| compound | space group | case | functional | calculated smallest valence-to-conduction band gap at the same k-point [eV] |
|---|---|---|---|---|
| trigonal Rb₂LiIrH₆ | P3̄m1, #164 | (112̄0) surface plane, 11.8 Å thick | HSEsol+SOC | 3.139 |
| monoclinic PbSnS₂ | P2₁/c, #14 | atomically thin sheet, 1 ML | GW (G0W0@r2SCAN) | 2.877 |
| monoclinic In₄S₂Se₃Te | Pm, #6 | atomically thin sheet, 2-layer | HSE06+D3 | 0.895 |
| monoclinic Mg₂Zn₂Se₃Te | Cm, #8 | (010) surface plane, 4.2 Å thick | r2SCAN+D3(BJ) | 3.223 |